InZn2Ca2 in Cmmm, orthorhombic; r²SCAN; electronic density of states at the Fermi level N(EF) 0.46 per eV per atom
La3S5 in P63/mcm, hexagonal; r²SCAN; electronic density of states at the Fermi level N(EF) 0.062 per eV per atom